Relaxed structures from a DFT study of Os on Al's site at the 1/2⟨110⟩ edge dislocation in Al (Fm-3m)

They can include metastable forms and reference structures, such as a clean host or a free molecule. Learned potentials proposed many of the starting structures, and made any amorphous part.

The defect in the dipole's cell (Al743Os), relaxed in PBEsol with the first 504 atoms held:
744
Lattice="44.2214 0 0 0.0733 27.8419 2.4589 0 0 9.8355" pbc="T T T"
Al 5.705 1.381 0.748
Al 17.616 1.38 0.744
Al 8.663 1.494 0.717
Al 11.652 1.538 0.703
Al 14.649 1.497 0.713
Al 29.39 0.795 0.841
Al 26.454 0.918 0.82
Al 23.516 1.069 0.798
Al 44.054 1.094 0.795
Al 2.763 1.239 0.775
Al 20.571 1.227 0.774
Al 29.549 7.71 0.784
Al 32.38 7.662 0.786
Al 35.214 7.672 0.785
Al 38.047 7.735 0.78
Al 26.724 7.805 0.781
Al 40.875 7.838 0.775
Al 23.913 7.932 0.781
Al 43.688 7.966 0.775
Al 2.254 8.104 0.787
Al 21.132 8.079 0.795
Al 18.395 8.247 0.841
Al 4.997 8.258 0.827
Al 7.69 8.405 0.917
Al 15.707 8.394 0.939
Al 10.361 8.413 1.019
Al 13.035 8.398 1.031
Al 7.086 3.719 1.524
Al 16.238 3.718 1.517
Al 10.112 3.793 1.476
Al 13.195 3.79 1.47
Al 33.798 3.027 1.644
Al 27.994 3.139 1.628
Al 30.898 3.052 1.641
Al 36.697 3.073 1.636
Al 39.597 3.172 1.621
Al 25.085 3.265 1.61
Al 42.499 3.298 1.605
Al 1.188 3.435 1.587
Al 22.164 3.411 1.589
Al 4.118 3.578 1.564
Al 19.221 3.568 1.561
Al 30.992 10.008 1.591
Al 28.193 10.083 1.593
Al 25.406 10.202 1.598
Al 0.751 10.38 1.605
Al 22.637 10.352 1.61
Al 3.505 10.539 1.625
Al 19.889 10.521 1.634
Al 25.61 17.272 1.602
Al 22.864 17.443 1.628
Al 20.097 17.596 1.641
Al 6.101 17.719 1.649
Al 17.312 17.719 1.646
Al 8.904 17.8 1.65
Al 11.71 17.828 1.65
Al 14.514 17.8 1.649
Al 6.241 10.697 1.658
Al 17.155 10.689 1.668
Al 8.977 10.79 1.696
Al 11.7 10.8 1.716
Al 14.421 10.78 1.704
Al 11.655 6.036 2.095
Al 8.524 6.027 2.199
Al 14.783 6.018 2.173
Al 5.454 5.922 2.335
Al 17.883 5.912 2.322
Al 32.364 5.342 2.441
Al 29.497 5.393 2.436
Al 35.23 5.352 2.439
Al 38.097 5.42 2.431
Al 26.625 5.492 2.425
Al 40.967 5.527 2.42
Al 23.745 5.62 2.411
Al 43.842 5.652 2.407
Al 2.512 5.784 2.388
Al 20.845 5.761 2.386
Al 26.855 12.482 2.41
Al 24.095 12.63 2.425
Al 21.346 12.799 2.448
Al 24.37 19.717 2.442
Al 22.008 26.727 2.445
Al 4.394 26.88 2.424
Al 19.069 26.879 2.423
Al 7.321 27.003 2.404
Al 16.133 27.007 2.401
Al 4.802 12.976 2.467
Al 18.598 12.964 2.473
Al 7.563 13.094 2.491
Al 10.326 13.146 2.512
Al 13.083 13.143 2.515
Al 15.841 13.085 2.497
Al 21.592 19.866 2.459
Al 18.784 19.995 2.46
Al 7.463 20.091 2.46
Al 10.297 20.148 2.455
Al 13.13 20.15 2.454
Al 15.961 20.096 2.456
Al 27.911 26.417 2.5
Al 24.955 26.569 2.469
Al 22.045 1.147 3.245
Al 1.297 1.166 3.244
Al 4.233 1.311 3.221
Al 19.095 1.305 3.219
Al 7.181 1.444 3.191
Al 16.135 1.446 3.186
Al 10.153 1.526 3.166
Al 13.155 1.528 3.164
Al 30.964 7.679 3.245
Al 33.797 7.66 3.245
Al 36.631 7.697 3.241
Al 28.135 7.753 3.241
Al 39.463 7.782 3.236
Al 25.316 7.866 3.239
Al 42.284 7.9 3.233
Al 0.865 8.034 3.237
Al 22.517 8.003 3.244
Al 25.527 14.91 3.235
Al 30.859 0.752 3.307
Al 27.922 0.852 3.29
Al 24.986 0.992 3.268
Al 3.632 8.179 3.261
Al 19.757 8.16 3.271
Al 6.349 8.34 3.325
Al 17.047 8.333 3.343
Al 22.78 15.08 3.26
Al 20.027 15.244 3.281
Al 6.145 15.385 3.292
Al 17.263 15.379 3.293
Al 8.927 15.467 3.3
Al 11.709 15.494 3.305
Al 14.488 15.464 3.302
Al 26.151 21.96 3.344
Al 23.22 22.108 3.301
Al 20.329 22.245 3.282
Al 5.983 22.359 3.272
Al 8.851 22.444 3.263
Al 14.583 22.448 3.261
Al 17.453 22.364 3.269
Al 11.717 22.477 3.258
Al 9.027 8.428 3.433
Al 11.697 8.394 3.499
Al 14.37 8.41 3.452
Al 11.652 3.796 3.923
Al 2.65 3.506 4.036
Al 20.697 3.488 4.035
Al 17.735 3.647 4
Al 5.596 3.651 4.005
Al 8.59 3.769 3.958
Al 14.726 3.768 3.95
Al 32.348 3.03 4.102
Al 35.247 3.042 4.1
Al 29.447 3.089 4.094
Al 38.147 3.118 4.088
Al 26.541 3.199 4.078
Al 41.047 3.233 4.072
Al 23.627 3.337 4.059
Al 43.952 3.366 4.055
Al 29.592 10.04 4.051
Al 26.798 10.138 4.054
Al 24.019 10.274 4.062
Al 21.261 10.434 4.079
Al 2.13 10.458 4.072
Al 4.874 10.62 4.099
Al 18.521 10.609 4.109
Al 15.787 10.747 4.146
Al 7.609 10.757 4.136
Al 24.239 17.359 4.075
Al 21.483 17.522 4.095
Al 18.706 17.662 4.103
Al 7.502 17.765 4.108
Al 10.307 17.821 4.109
Al 13.113 17.821 4.108
Al 15.914 17.766 4.107
Al 24.828 24.307 4.126
Al 21.895 24.46 4.102
Al 4.472 24.598 4.084
Al 18.979 24.6 4.082
Al 7.372 24.71 4.068
Al 16.072 24.715 4.065
Al 10.271 24.779 4.057
Al 13.17 24.782 4.056
Al 10.341 10.801 4.169
Al 13.059 10.794 4.173
Al 10.096 6.039 4.586
Al 13.213 6.032 4.57
Al 6.968 5.985 4.738
Al 16.353 5.978 4.715
Al 19.376 5.836 4.822
Al 3.973 5.853 4.828
Al 11.724 27.094 4.846
Al 33.797 5.339 4.899
Al 28.062 5.438 4.89
Al 30.931 5.361 4.898
Al 36.663 5.38 4.894
Al 39.532 5.47 4.885
Al 25.187 5.554 4.878
Al 42.403 5.588 4.873
Al 1.063 5.718 4.858
Al 22.299 5.689 4.859
Al 28.239 12.423 4.863
Al 25.473 12.552 4.875
Al 22.72 12.714 4.894
Al 3.424 12.899 4.914
Al 19.973 12.884 4.919
Al 6.181 13.042 4.938
Al 17.221 13.032 4.944
Al 25.742 19.634 4.881
Al 22.986 19.793 4.912
Al 20.191 19.933 4.919
Al 6.047 20.046 4.921
Al 17.374 20.05 4.917
Al 8.88 20.126 4.916
Al 14.546 20.129 4.914
Al 11.713 20.156 4.913
Al 26.432 26.49 4.943
Al 23.481 26.648 4.915
Al 2.931 26.811 4.892
Al 20.538 26.804 4.893
Al 5.857 26.946 4.872
Al 17.601 26.947 4.871
Al 8.787 27.05 4.854
Al 14.664 27.054 4.852
Al 8.945 13.128 4.961
Al 14.462 13.121 4.967
Al 11.705 13.151 4.976
Al 8.663 1.494 5.635
Al 11.652 1.538 5.621
Al 14.649 1.497 5.631
Al 26.454 0.919 5.738
Al 23.516 1.069 5.716
Al 44.054 1.094 5.713
Al 2.763 1.239 5.692
Al 20.571 1.227 5.692
Al 5.705 1.381 5.666
Al 17.616 1.38 5.662
Al 29.549 7.71 5.702
Al 32.38 7.662 5.704
Al 35.214 7.672 5.702
Al 38.047 7.735 5.698
Al 26.724 7.805 5.698
Al 40.875 7.838 5.693
Al 23.913 7.932 5.698
Al 43.688 7.966 5.693
Al 2.254 8.104 5.704
Al 21.132 8.079 5.712
Al 4.997 8.258 5.745
Al 26.903 14.833 5.681
Al 24.154 14.994 5.707
Al 21.405 15.164 5.73
Al 4.758 15.325 5.746
Al 18.647 15.317 5.747
Al 21.772 22.178 5.749
Al 18.89 22.308 5.734
Al 7.418 22.407 5.726
Al 16.018 22.412 5.723
Al 10.284 22.468 5.719
Al 13.15 22.47 5.718
Al 29.39 0.795 5.759
Al 18.395 8.247 5.759
Al 7.69 8.405 5.835
Al 7.536 15.433 5.756
Al 15.876 15.428 5.757
Al 10.318 15.488 5.762
Al 13.099 15.486 5.763
Al 24.678 22.036 5.776
Al 10.361 8.413 5.937
Al 13.035 8.397 5.948
Al 15.707 8.394 5.856
Al 7.086 3.719 6.442
Al 16.238 3.718 6.435
Al 10.112 3.792 6.393
Al 13.195 3.789 6.388
Al 27.994 3.139 6.546
Al 39.597 3.172 6.539
Al 25.085 3.265 6.528
Al 42.499 3.298 6.522
Al 1.188 3.435 6.505
Al 22.164 3.411 6.507
Al 4.118 3.578 6.481
Al 19.221 3.568 6.479
Al 30.992 10.008 6.509
Al 28.193 10.083 6.511
Al 25.406 10.202 6.516
Al 0.751 10.38 6.522
Al 22.637 10.352 6.528
Al 3.505 10.539 6.543
Al 25.61 17.272 6.52
Al 22.864 17.443 6.545
Al 20.435 24.532 6.55
Al 5.922 24.658 6.534
Al 17.525 24.662 6.532
Al 8.822 24.752 6.52
Al 11.72 24.79 6.514
Al 14.621 24.756 6.518
Al 33.798 3.027 6.561
Al 30.898 3.052 6.558
Al 36.697 3.073 6.554
Al 19.889 10.521 6.552
Al 6.241 10.697 6.576
Al 17.155 10.689 6.586
Al 8.977 10.79 6.614
Al 11.7 10.8 6.634
Al 14.421 10.78 6.622
Al 20.097 17.596 6.559
Al 6.101 17.719 6.567
Al 17.312 17.719 6.564
Al 8.904 17.8 6.567
Al 11.71 17.828 6.567
Al 14.514 17.8 6.566
Al 26.307 24.227 6.601
Al 23.359 24.385 6.572
Al 11.655 6.036 7.013
Al 8.525 6.027 7.116
Al 14.782 6.018 7.09
Al 17.883 5.912 7.24
Al 38.097 5.42 7.349
Al 26.625 5.492 7.343
Al 40.967 5.527 7.338
Al 23.745 5.62 7.328
Al 43.842 5.652 7.325
Al 2.512 5.784 7.306
Al 20.845 5.761 7.304
Al 5.454 5.922 7.253
Al 26.855 12.481 7.327
Al 24.095 12.63 7.343
Al 4.394 26.88 7.342
Al 19.069 26.879 7.341
Al 7.321 27.003 7.321
Al 16.133 27.007 7.319
Al 10.255 27.081 7.307
Al 13.195 27.084 7.307
Al 32.364 5.342 7.358
Al 29.497 5.393 7.354
Al 35.23 5.352 7.356
Al 21.346 12.799 7.365
Al 4.802 12.976 7.385
Al 18.598 12.964 7.391
Al 7.563 13.094 7.408
Al 10.326 13.146 7.43
Al 13.083 13.143 7.433
Al 15.841 13.085 7.415
Al 24.37 19.717 7.36
Al 21.592 19.866 7.376
Al 18.784 19.995 7.377
Al 7.463 20.091 7.377
Al 10.297 20.148 7.373
Al 13.13 20.15 7.372
Al 15.961 20.096 7.374
Al 27.911 26.417 7.418
Al 24.955 26.569 7.387
Al 22.008 26.727 7.363
Al 4.233 1.311 8.139
Al 19.095 1.305 8.136
Al 7.181 1.444 8.108
Al 16.135 1.446 8.104
Al 10.153 1.526 8.083
Al 13.154 1.528 8.081
Al 30.859 0.752 8.224
Al 27.922 0.852 8.207
Al 24.986 0.992 8.185
Al 22.045 1.147 8.163
Al 1.297 1.166 8.161
Al 30.964 7.68 8.162
Al 33.797 7.66 8.162
Al 36.631 7.697 8.159
Al 28.135 7.753 8.158
Al 39.463 7.782 8.153
Al 25.316 7.866 8.156
Al 42.284 7.9 8.15
Al 0.865 8.034 8.155
Al 22.518 8.003 8.161
Al 3.632 8.179 8.178
Al 19.757 8.159 8.188
Al 6.349 8.34 8.242
Al 25.527 14.91 8.153
Al 22.78 15.08 8.178
Al 20.027 15.244 8.198
Al 6.145 15.385 8.21
Al 17.263 15.379 8.211
Al 8.927 15.467 8.218
Al 11.709 15.494 8.223
Al 14.488 15.464 8.22
Al 23.22 22.108 8.219
Al 20.329 22.245 8.2
Al 5.983 22.359 8.19
Al 8.851 22.444 8.18
Al 14.583 22.448 8.178
Al 17.453 22.364 8.187
Al 11.717 22.477 8.176
Al 17.047 8.334 8.26
Al 26.151 21.96 8.262
Al 9.026 8.428 8.35
Al 11.697 8.394 8.416
Al 14.37 8.41 8.369
Al 11.652 3.796 8.841
Al 17.735 3.647 8.917
Al 5.597 3.651 8.922
Al 8.59 3.769 8.875
Al 14.726 3.768 8.867
Al 32.348 3.03 9.02
Al 35.247 3.042 9.017
Al 29.447 3.089 9.011
Al 38.147 3.118 9.005
Al 26.541 3.199 8.996
Al 41.047 3.233 8.989
Al 23.627 3.337 8.976
Al 43.952 3.366 8.972
Al 2.649 3.506 8.953
Al 20.697 3.488 8.953
Al 29.592 10.04 8.968
Al 26.798 10.138 8.971
Al 24.019 10.274 8.979
Al 21.261 10.434 8.996
Al 2.13 10.458 8.99
Al 4.874 10.62 9.017
Al 18.522 10.609 9.026
Al 24.239 17.359 8.993
Al 21.483 17.522 9.012
Al 18.706 17.662 9.021
Al 7.502 17.765 9.025
Al 10.307 17.821 9.026
Al 13.113 17.821 9.025
Al 15.914 17.766 9.024
Al 24.828 24.307 9.044
Al 21.895 24.46 9.019
Al 4.472 24.598 9.001
Al 18.979 24.6 8.999
Al 7.372 24.71 8.985
Al 16.072 24.715 8.983
Al 10.271 24.779 8.975
Al 13.17 24.782 8.974
Al 15.787 10.747 9.063
Al 7.609 10.757 9.053
Al 10.341 10.801 9.086
Al 13.059 10.794 9.09
Al 10.095 6.039 9.503
Al 13.213 6.032 9.488
Al 16.352 5.978 9.631
Al 19.376 5.836 9.739
Al 3.973 5.853 9.745
Al 6.968 5.985 9.654
Al 33.797 5.339 9.816
Al 28.062 5.438 9.807
Al 30.931 5.361 9.815
Al 36.663 5.38 9.811
Al 39.532 5.47 9.802
Al 25.187 5.554 9.795
Al 42.403 5.588 9.79
Al 1.063 5.718 9.775
Al 22.299 5.689 9.777
Al 28.239 12.423 9.78
Al 25.473 12.552 9.792
Al 22.72 12.714 9.812
Al 3.424 12.899 9.832
Al 19.973 12.884 9.837
Al 25.742 19.634 9.798
Al 22.986 19.793 9.829
Al 20.191 19.933 9.836
Al 6.047 20.046 9.838
Al 17.374 20.05 9.834
Al 8.88 20.126 9.833
Al 14.546 20.129 9.831
Al 11.713 20.156 9.83
Al 23.481 26.648 9.833
Al 2.931 26.811 9.81
Al 20.538 26.804 9.81
Al 5.857 26.946 9.79
Al 17.601 26.948 9.788
Al 8.787 27.05 9.771
Al 11.724 27.094 9.764
Al 14.664 27.054 9.77
Al 6.181 13.042 9.855
Al 17.221 13.032 9.861
Al 8.945 13.128 9.878
Al 14.462 13.122 9.884
Al 11.705 13.151 9.893
Al 26.432 26.49 9.86
Al 26.903 14.833 10.599
Al 24.154 14.994 10.624
Al 21.405 15.164 10.648
Al 7.418 22.407 10.643
Al 16.018 22.412 10.64
Al 10.284 22.468 10.636
Al 13.15 22.47 10.635
Al 4.758 15.325 10.664
Al 18.647 15.317 10.664
Al 7.536 15.433 10.673
Al 15.876 15.428 10.674
Al 10.318 15.488 10.68
Al 13.099 15.486 10.681
Al 24.677 22.036 10.693
Al 21.772 22.178 10.667
Al 18.89 22.308 10.651
Al 17.525 24.662 11.449
Al 8.822 24.751 11.437
Al 11.72 24.79 11.431
Al 14.621 24.756 11.435
Al 26.307 24.227 11.519
Al 23.359 24.385 11.489
Al 20.435 24.532 11.468
Al 5.922 24.658 11.452
Al 10.255 27.081 12.225
Al 13.195 27.084 12.224
Al 35.274 0.731 0.847
Al 38.194 0.819 0.83
Al 41.119 0.943 0.81
Al 32.335 0.724 0.851
Al 31.094 17.035 1.54
Al 33.831 17.038 1.546
Al 33.798 9.992 1.59
Al 36.605 10.026 1.592
Al 39.402 10.112 1.593
Al 42.194 10.238 1.595
Al 28.35 17.112 1.571
Al 36.536 17.081 1.572
Al 39.243 17.197 1.586
Al 41.972 17.317 1.628
Al 0.521 17.461 1.634
Al 3.303 17.6 1.645
Al 32.495 19.419 2.216
Al 35.218 19.46 2.248
Os 37.818 19.298 2.322
Al 29.805 19.409 2.302
Al 32.407 12.328 2.394
Al 35.192 12.335 2.4
Al 29.628 12.378 2.399
Al 37.968 12.431 2.404
Al 40.738 12.516 2.415
Al 43.509 12.657 2.425
Al 2.046 12.82 2.444
Al 27.11 19.547 2.394
Al 40.421 19.603 2.414
Al 1.467 26.74 2.442
Al 43.228 19.738 2.451
Al 1.808 19.869 2.463
Al 4.631 19.993 2.463
Al 30.88 26.311 2.526
Al 33.887 26.263 2.533
Al 36.867 26.289 2.517
Al 39.797 26.424 2.48
Al 42.756 26.596 2.462
Al 31.041 14.689 3.192
Al 33.794 14.663 3.187
Al 36.558 14.738 3.203
Al 28.282 14.771 3.211
Al 39.318 14.84 3.224
Al 42.085 14.926 3.245
Al 33.807 0.716 3.312
Al 36.737 0.769 3.3
Al 39.659 0.878 3.276
Al 42.585 1.019 3.26
Al 0.612 15.1 3.265
Al 3.372 15.257 3.281
Al 41.525 21.97 3.302
Al 0.229 22.115 3.291
Al 3.11 22.243 3.28
Al 38.508 21.684 3.373
Al 29.179 21.824 3.461
Al 32.287 21.783 3.598
Al 35.282 21.828 3.654
Al 32.395 9.992 4.049
Al 35.199 9.998 4.049
Al 38.005 10.061 4.047
Al 32.437 17.017 3.998
Al 35.132 17.007 4.013
Al 29.715 17.061 4.014
Al 37.881 17.136 3.982
Al 26.979 17.188 4.046
Al 40.804 10.167 4.052
Al 43.586 10.306 4.056
Al 40.661 17.181 4.071
Al 43.379 17.377 4.093
Al 1.914 17.535 4.099
Al 4.701 17.665 4.107
Al 39.903 24.14 4.123
Al 42.865 24.319 4.114
Al 1.567 24.466 4.097
Al 30.8 24.046 4.214
Al 36.955 23.996 4.179
Al 27.79 24.151 4.165
Al 33.824 24.053 4.253
Al 36.502 19.465 4.62
Al 31.143 19.402 4.711
Al 33.831 19.427 4.66
Al 39.139 19.429 4.791
Al 28.456 19.464 4.813
Al 31.016 12.345 4.856
Al 33.798 12.325 4.855
Al 36.58 12.356 4.855
Al 39.357 12.447 4.861
Al 42.128 12.581 4.879
Al 0.668 12.738 4.894
Al 41.836 19.641 4.886
Al 0.405 19.805 4.918
Al 3.217 19.933 4.922
Al 41.273 26.504 4.919
Al 44.219 26.664 4.908
Al 32.359 26.298 5.006
Al 35.384 26.276 4.989
Al 29.387 26.359 4.976
Al 38.334 26.366 4.957
Al 32.415 14.666 5.648
Al 38.196 0.815 5.75
Al 41.123 0.949 5.726
Al 29.658 14.72 5.66
Al 35.176 14.671 5.654
Al 37.94 14.732 5.668
Al 40.704 14.853 5.699
Al 43.458 15.016 5.719
Al 1.992 15.18 5.733
Al 42.984 22.032 5.741
Al 1.671 22.18 5.743
Al 4.546 22.304 5.734
Al 32.332 0.723 5.77
Al 35.272 0.732 5.768
Al 27.644 21.885 5.848
Al 40.023 21.864 5.774
Al 30.75 21.791 6.006
Al 36.997 21.775 5.979
Al 33.819 21.775 6.122
Al 36.526 17.06 6.414
Al 33.797 9.989 6.508
Al 36.604 10.026 6.508
Al 39.405 10.112 6.509
Al 42.198 10.233 6.512
Al 31.082 17.03 6.463
Al 33.797 17.009 6.458
Al 28.345 17.112 6.489
Al 39.258 17.143 6.463
Al 42 17.298 6.545
Al 3.021 24.534 6.549
Al 0.528 17.458 6.556
Al 3.308 17.6 6.561
Al 29.294 24.083 6.645
Al 38.437 24.091 6.62
Al 41.392 24.241 6.564
Al 0.111 24.394 6.559
Al 32.33 24.027 6.716
Al 35.415 23.997 6.67
Al 32.474 19.412 7.141
Al 35.151 19.398 7.115
Al 29.795 19.411 7.223
Al 32.407 12.327 7.315
Al 35.189 12.33 7.317
Al 29.628 12.379 7.32
Al 37.97 12.398 7.321
Al 40.744 12.505 7.333
Al 43.508 12.661 7.345
Al 37.811 19.411 7.258
Al 27.105 19.546 7.312
Al 2.045 12.821 7.364
Al 40.495 19.579 7.355
Al 43.243 19.731 7.371
Al 1.817 19.868 7.379
Al 4.631 19.992 7.381
Al 36.861 26.309 7.439
Al 39.811 26.442 7.396
Al 42.751 26.591 7.368
Al 1.466 26.739 7.356
Al 30.876 26.311 7.456
Al 33.884 26.265 7.461
Al 31.039 14.693 8.111
Al 33.797 14.662 8.102
Al 36.558 14.689 8.114
Al 28.28 14.771 8.129
Al 39.327 14.778 8.142
Al 33.8 0.718 8.229
Al 36.734 0.769 8.221
Al 39.659 0.88 8.197
Al 42.588 1.021 8.18
Al 42.076 14.948 8.168
Al 0.609 15.107 8.186
Al 3.372 15.257 8.198
Al 41.57 21.989 8.202
Al 0.238 22.117 8.201
Al 3.115 22.244 8.199
Al 38.582 21.823 8.338
Al 29.176 21.827 8.373
Al 35.508 21.708 8.536
Al 32.329 21.766 8.55
Al 32.463 17.025 8.92
Al 35.18 16.999 8.923
Al 37.9 17.04 8.879
Al 29.722 17.062 8.933
Al 32.394 9.992 8.967
Al 35.201 10.005 8.968
Al 38.005 10.063 8.967
Al 40.801 10.173 8.971
Al 43.586 10.306 8.976
Al 26.981 17.186 8.964
Al 40.601 17.236 8.993
Al 43.349 17.394 9.017
Al 1.91 17.532 9.018
Al 4.7 17.664 9.025
Al 39.936 24.182 9.045
Al 42.88 24.336 9.019
Al 1.572 24.47 9.014
Al 30.803 24.033 9.137
Al 36.944 24.025 9.113
Al 27.791 24.152 9.08
Al 33.917 23.981 9.16
Al 31.151 19.4 9.633
Al 33.847 19.417 9.588
Al 36.51 19.287 9.698
Al 28.459 19.464 9.729
Al 31.019 12.35 9.775
Al 33.799 12.328 9.775
Al 36.583 12.364 9.779
Al 39.352 12.454 9.789
Al 42.125 12.588 9.797
Al 0.666 12.743 9.812
Al 39.107 19.534 9.842
Al 41.832 19.682 9.829
Al 0.405 19.802 9.834
Al 3.217 19.932 9.84
Al 41.286 26.519 9.845
Al 44.225 26.67 9.823
Al 32.385 26.269 9.912
Al 35.379 26.276 9.913
Al 29.39 26.356 9.894
Al 38.337 26.362 9.883
Al 29.661 14.723 10.577
Al 32.424 14.679 10.564
Al 35.176 14.67 10.572
Al 37.938 14.786 10.6
Al 40.7 14.862 10.615
Al 43.451 15.028 10.633
Al 1.991 15.181 10.651
Al 40.156 21.941 10.683
Al 43.028 22.061 10.665
Al 1.676 22.18 10.661
Al 4.549 22.303 10.652
Al 27.644 21.884 10.765
Al 37.084 21.627 10.907
Al 30.736 21.789 10.917
Al 33.886 21.76 11.005
Al 38.429 24.014 11.533
Al 41.418 24.265 11.503
Al 0.113 24.401 11.479
Al 3.021 24.533 11.468
Al 32.337 24.014 11.604
Al 35.456 23.968 11.596
Al 29.286 24.086 11.567
